With DFT-LDA, we obtain for a neutral Ti vacancy in TiMnO4 (P2/c) (24-atom cell, from the pure elements) (remark: not the ground state; doubtful: it includes the strain energy of another functional's geometry) a formation enthalpy of 11.8 eV.